First-principles data

Calculations on a 2-atom Re nanocluster on the (101) face of α-cristobalite SiO$_{2}$ carrying 2.4 Me3SiO groups/nm² and 2.4 OH groups/nm² (lowest total energy among the structures sampled, no cluster-surface reaction) with PBEsol (remark: the same calculation in r2SCAN+rVV10 missed its lab check; an atom lies within the surface; may include a change of the surface itself; rests on an intact structure that is metastable against reacting with the surface) yield a binding energy per atom against isolated adatoms (positive if bound) of 2.69 eV and an energy to detach one atom as an isolated adatom of 5.38 eV.
Calculations on a 2-atom Mo cluster on the bare m-ZrO$_{2}$(-111) surface (lowest total energy among the structures sampled, no cluster-surface reaction) with HSE06+D3(BJ)//r²SCAN+rVV10 (remark: the same calculation in r2SCAN+rVV10 missed its lab check; rests on an intact structure that is metastable against reacting with the surface) yield a binding energy per atom against isolated adatoms (positive if bound) of 1.33 eV and an energy to detach one atom as an isolated adatom of 2.65 eV.
With PBEsol, we obtain for a 3-atom Co cluster on β-Si$_{3}$N$_{4}$(0001) with 6.0 Si-H and 6.0 NH per nm² (best structure found, including reacted configurations) (remark: the same calculation in r2SCAN+rVV10 missed its lab check; it reacts with the surface, and a lower structure may well be missing) a binding energy per atom against isolated adatoms (positive if bound) of 1.41 eV, an energy per atom relative to the bulk metal of 1.77 eV and a binding energy per atom against free atoms (positive if bound) of 4.05 eV.
Calculations on Au ad-cluster of 2 atoms on Si(111) with full H termination, one H to each top Si atom (best structure found, including reacted configurations) with r²SCAN+rVV10 (remark: this method missed its lab check; it reacts with the surface, and a lower structure may well be missing) yield a binding energy per atom against isolated adatoms (positive if bound) of 0.99 eV.
With r²SCAN+rVV10, we obtain for Re_5 cluster supported on a MoS$_{2}$ monolayer (lowest total energy among the structures sampled, no cluster-surface reaction) (remark: this method missed its lab check; the intact adatom is only metastable) a binding energy per atom against isolated adatoms (positive if bound) of 2.87 eV.
Calculations on Pt2 on θ-TaN(0001) terminated by a full NH layer in place of the next N (lowest total energy among the structures sampled, no cluster-surface reaction) with PBEsol (remark: the same calculation in r2SCAN+rVV10 missed its lab check; rests on an intact structure that is metastable against reacting with the surface; an idealized termination) yield a binding energy per atom against isolated adatoms (positive if bound) of 0.97 eV, an energy to detach one atom as an isolated adatom of 1.93 eV and an energy per atom relative to the bulk metal of 3.17 eV.
Calculations on Fe_2/MgO(100) (clean surface) (lowest total energy among the structures sampled, no cluster-surface reaction) with HSE06+D3(BJ)//r²SCAN+rVV10 (remark: the same calculation in r2SCAN+rVV10 missed its lab check) yield a binding energy per atom against isolated adatoms (positive if bound) of -0.09 eV, an energy to detach one atom as an isolated adatom of -0.19 eV and a binding energy per atom against free atoms (positive if bound) of 1.35 eV.
Calculations on Mo_2 cluster supported on a MoTe$_{2}$ monolayer (lowest total energy among the structures sampled, no cluster-surface reaction) with PBEsol (remark: the same calculation in r2SCAN+rVV10 missed its lab check; an atom lies within the surface; the cluster lies on the sheet's other side; rests on an intact structure that is metastable against reacting with the surface) yield a binding energy per atom against isolated adatoms (positive if bound) of -1.04 eV and an energy to detach one atom as an isolated adatom of -2.07 eV.
With r²SCAN+rVV10, we obtain for a 6-atom Pd cluster on bare RuAl(110) (lowest form found, unreacted with the surface) (remark: this method missed its lab check; the program warned about an electronic state; the slab's magnetism may be an artefact) a binding energy per atom against isolated adatoms (positive if bound) of 0.17 eV, an energy to detach one atom as an isolated adatom of 0.22 eV, a binding energy per atom against free atoms (positive if bound) of 4.47 eV, an energy to split into adsorbed clusters of 4 and 2 atoms of 0.54 eV and an energy to split into adsorbed clusters of 3 and 3 atoms of 0.54 eV.
Calculations on Al(111)-supported Ir3 cluster (best structure found, including reacted configurations) with PBEsol (remark: the same calculation in r2SCAN+rVV10 missed its lab check; it reacts with the surface, and a lower structure may well be missing) yield a binding energy per atom against isolated adatoms (positive if bound) of 0.40 eV.
Calculations on Rh(111)-supported Ti4 cluster (lowest total energy among the structures sampled, no cluster-surface reaction) with PBEsol (remark: the same calculation in r2SCAN+rVV10 missed its lab check) yield a binding energy per atom against isolated adatoms (positive if bound) of -0.30 eV, an energy to detach one atom as an isolated adatom of -0.49 eV, an energy per atom relative to the bulk metal of -0.97 eV and a binding energy per atom against free atoms (positive if bound) of 6.79 eV.
Calculations on Mg_4/GaN(10-10) (clean surface) (lowest total energy among the structures sampled, no cluster-surface reaction) with rev-vdW-DF2 (remark: the same calculation in r2SCAN+rVV10 missed its lab check; the intact adatom is only metastable) yield a binding energy per atom against isolated adatoms (positive if bound) of -0.02 eV.
With PBEsol, we obtain for a 5-atom Pd cluster on bare ZrN(100) (lowest form found, unreacted with the surface) (remark: the same calculation in r2SCAN+rVV10 missed its lab check) a binding energy per atom against isolated adatoms (positive if bound) of 0.66 eV, an energy to detach one atom as an isolated adatom of 1.09 eV, an energy per atom relative to the bulk metal of 0.45 eV, a binding energy per atom against free atoms (positive if bound) of 3.99 eV and an energy to split into adsorbed clusters of 3 and 2 atoms of 1.38 eV.
With r²SCAN+rVV10, we obtain for a 6-atom Al cluster on bare Ge(100), with buckled dimers (p(2×2)) (lowest form found, unreacted with the surface) (remark: this method missed its lab check; may include a change of the surface itself; the intact adatom is only metastable; a larger cell may hold a lower, longer shape; the flat form isn't level) a binding energy per atom against isolated adatoms (positive if bound) of 0.47 eV.
With r²SCAN+rVV10, we obtain for a cluster of 5 cobalt atoms on hydroxylated monoclinic HfO$_{2}$(-111) with terminal and bridging OH densities of 2.3 and 2.3 per nm² (lowest total energy among the structures sampled, no cluster-surface reaction) (remark: this method missed its lab check) a binding energy per atom against isolated adatoms (positive if bound) of 0.97 eV, an energy to detach one atom as an isolated adatom of 1.31 eV and a binding energy per atom against free atoms (positive if bound) of 3.07 eV.
With PBEsol, we obtain for Mn_6 cluster supported on a WS$_{2}$ monolayer (lowest total energy among the structures sampled, no cluster-surface reaction) (remark: the same calculation in r2SCAN+rVV10 missed its lab check) a binding energy per atom against isolated adatoms (positive if bound) of 1.22 eV and an energy to detach one atom as an isolated adatom of 1.95 eV.
With r²SCAN+rVV10, we obtain for a 2-atom Pd cluster on W(110), with half a layer of O in threefold hollows (2×1) (lowest form found, unreacted with the surface) (remark: this method missed its lab check) a binding energy per atom against isolated adatoms (positive if bound) of 0.07 eV, an energy to detach one atom as an isolated adatom of 0.13 eV and a binding energy per atom against free atoms (positive if bound) of 4.29 eV.
With r²SCAN+rVV10, we obtain for Re_5/NiAl(110) (clean surface) (lowest total energy among the structures sampled, no cluster-surface reaction) (remark: this method missed its lab check; the program warned about an electronic state) a binding energy per atom against isolated adatoms (positive if bound) of 1.64 eV, an energy to detach one atom as an isolated adatom of 1.52 eV, an energy per atom relative to the bulk metal of 2.22 eV, a binding energy per atom against free atoms (positive if bound) of 5.74 eV and an energy to split into adsorbed clusters of 3 and 2 atoms of 3.16 eV.
With r²SCAN+rVV10, we obtain for a 3-atom Sb cluster on 4H-SiC(0001), with one H on each top Si atom (lowest form found, unreacted with the surface) (remark: this method missed its lab check; rests on an intact structure that is metastable against reacting with the surface) a binding energy per atom against isolated adatoms (positive if bound) of 1.72 eV and an energy to detach one atom as an isolated adatom of 2.39 eV.
With PBEsol, we obtain for Ag(111)-supported Zn6 cluster (lowest total energy among the structures sampled, no cluster-surface reaction) (remark: the same calculation in r2SCAN+rVV10 missed its lab check) a binding energy per atom against isolated adatoms (positive if bound) of 0.24 eV, an energy to detach one atom as an isolated adatom of 0.47 eV, an energy per atom relative to the bulk metal of 0.23 eV, a binding energy per atom against free atoms (positive if bound) of 1.35 eV, an energy to split into adsorbed clusters of 4 and 2 atoms of 0.84 eV and an energy to split into adsorbed clusters of 3 and 3 atoms of 0.60 eV.
With r²SCAN+rVV10, we obtain for a cluster of 3 silver atoms on the bare (001) face of C54 TiSi$_{2}$ (best structure found, including reacted configurations) (remark: this method missed its lab check; may include a change of the surface itself; it reacts with the surface, and a lower structure may well be missing; the thin slab distorts; the surface is metastable, as it has a lower form) a binding energy per atom against isolated adatoms (positive if bound) of -0.26 eV, an energy per atom relative to the bulk metal of 0.32 eV and a binding energy per atom against free atoms (positive if bound) of 2.85 eV.
Calculations on a 6-atom Ag cluster on bare CoSi2(111), ending in a Si-Co-Si trilayer (lowest form found, unreacted with the surface) with r²SCAN+rVV10 (remark: this method missed its lab check) yield a binding energy per atom against isolated adatoms (positive if bound) of -0.30 eV, an energy to detach one atom as an isolated adatom of -0.27 eV, an energy per atom relative to the bulk metal of 0.03 eV, a binding energy per atom against free atoms (positive if bound) of 3.14 eV, an energy to split into adsorbed clusters of 4 and 2 atoms of 0.08 eV and an energy to split into adsorbed clusters of 3 and 3 atoms of 0.24 eV.